* HfNbCr4 in F-43m, +3% biaxial strain in the (110) plane, other dimensions held: DFT-LDA density of states within about 0.2 eV of the Fermi level 0.722 states/eV per atom
* RuCu₇ in Fm-3m: HLE17 density of states within about 0.2 eV of the Fermi level 0.446 states/eV per atom